First-principles data

1. ordered W0.5Mo0.5B2 (R3m, rhombohedral), neutral V_Mo, supercell size: 24 atoms, reference: pure elements: PBE (remark: doubtful: it includes the strain energy of another functional's geometry) energy of formation 2.8 eV
2. B4 ZnO, neutral H_i, Zn-rich limit, 36-atom supercell: PBEsol energy of formation 1.0 eV
3. WMoSe3Te (P3m1, trigonal), neutral V_Te, supercell size: 24 atoms, reference: pure elements: PET-OMat-S (machine-learned potential) (remark: doubtful: it includes the strain energy of another functional's geometry) energy of formation 2.1 eV
4. GaAlS3 (R3c, rhombohedral), neutral V_S, supercell size: 40 atoms, reference: pure elements: LDA (remark: doubtful: it includes the strain energy of another functional's geometry) energy of formation 2.9 eV
5. In4Ga3AlN8 (P-4), neutral N vacancy (next to 1 Ga and 3 In), 32-atom cell, from the pure elements: SevenNet-l3i5 (machine-learned potential) energy of formation 2.1 eV
6. MgPbI4 (P-3m1, trigonal), neutral V_I (next to 3 Pb), supercell size: 24 atoms, reference: pure elements: PBE+D3(BJ) energy of formation 2.5 eV
7. TiMoN (P31m, trigonal), neutral Mo_i, supercell size: 27 atoms, reference: pure elements: LDA (remark: doubtful: it includes the strain energy of another functional's geometry) energy of formation 6.1 eV
8. ordered Ge0.5Si2.5N4 (Pm, monoclinic), neutral V_Si (site 4 of 5), supercell size: 28 atoms, reference: pure elements: PET-OMat-S (machine-learned potential) energy of formation 11.1 eV
9. Ba2LaCu2TaO8 (P4/mmm, tetragonal), neutral Ta_Cu, supercell size: 28 atoms, reference: pure elements: PBEsol energy of formation -4.2 eV
10. TiIrSi2 (Pmc2_1, orthorhombic), neutral V_Ir, supercell size: 32 atoms, reference: pure elements: PET-OMat-S (machine-learned potential) energy of formation 1.4 eV
11. Ti3Ta3Ru4Cu2 (P-3m1), neutral Ru vacancy (8-fold site), 36-atom cell, from the pure elements: r2SCAN+SOC (remark: doubtful: it includes the strain energy of another functional's geometry) energy of formation 2.6 eV
12. ordered GaSe0.625S0.375 (P3m1, trigonal), neutral Ga_i, supercell size: 48 atoms, reference: pure elements: r2SCAN+D3(BJ) energy of formation 2.2 eV